Calculated properties

According to ωB97M-V//r2SCAN+rVV10, the reaction BuSH → SBu* + H* (by S-H scission; BuSH = butanethiol) on (-111) facet of monoclinic HfO2 bearing 2.3 terminal and 2.3 bridging hydroxyl (OH) groups per square nanometer (1.31 nm² periodic slab model) (remark: not checked against measurements) has a reaction energy to the adsorbed products, relative to the separated reactants of -1.19 eV.
According to RPBE//r2SCAN+rVV10, the reaction C11H26NSi* + H2O → C11H27NOSi + H* at a full inhibitor layer of (dimethylamino)dimethyl(octyl)silane (bound by SiMe2(nOct)(NMe2) → SiC11H26N* + CH3*; 1.3 per nm²) on clean tungsten (110) surface (1.48 nm² periodic slab model) (remark: r2SCAN+rVV10 missed its lab check on layers' densities and losses; the reference surface relaxed to a lower form) has a reaction energy to the adsorbed products, relative to the separated reactants of -0.60 eV, an E(separated products) − E(separated reactants) of -1.88 eV and a byproduct desorption energy, E_des of -1.27 eV.
At the optB88-vdW//r2SCAN+rVV10 level, the reaction Co(C5H5)* + H2 → CoH(C5H5)* + H* (with that H on an atom that held the fragment) on product state of O-H* + CoCp2 → O-Co(C5H5)* + CpH on a-SiO2 at 4.1 OH nm⁻² (1.45 nm² periodic slab model) (remark: not checked against measurements; one patch of a glass that a learned potential made; the precursor's own reaction is doubtful; the slab has a lower form) shows a reaction energy to the adsorbed products, relative to the separated reactants of 0.00 eV.
According to r2SCAN+rVV10, the reaction [C6H6N]* + HfCp2Me2 → Me* + [C6H6N]Hf(C5H5)2Me (HfCp2Me2 = bis(cyclopentadienyl)dimethylhafnium) at a full inhibitor layer of aniline (bound by aniline → C6H6N* + ½ H2; 5.4 per nm²), less one molecule per cell, on clean copper (111) surface (1.48 nm² periodic slab model) (remark: not checked against measurements; a surface atom is drawn up, over an unknown barrier) has a reaction energy to the adsorbed products, relative to the separated reactants of 0.56 eV and an E(separated products) − E(separated reactants) of 1.76 eV.
According to optB88-vdW//r2SCAN+rVV10, the reaction Ru(tmm)(CO)3 → Ru(tmm)(CO)2* + CO* (Ru(tmm)(CO)3 = tricarbonyl(trimethylenemethane)ruthenium) at a full inhibitor layer of imidazole (bound by imidazole → C3H3N2* + ½ H2; 4.4 per nm²) on clean ruthenium (0001) surface (1.57 nm² periodic slab model) (remark: not checked against measurements; the inhibitors move aside, over an unknown barrier) has a reaction energy to the adsorbed products, relative to the separated reactants of -0.70 eV.